Computed values

Task: estimate the a hydrogen-like model (on r²SCAN+rVV10's band mass) result for the point defect V_{As} in tetragonal As2 Cd1 (I4122) (remark: a hydrogen-like estimate).
Answer: absolute offset of the deepest arsenic vacancy level from the nearest band edge with the DD-RSH-CAM hybrid functional 0.01 eV and DD-RSH-CAM donor ionization energy 0.01 eV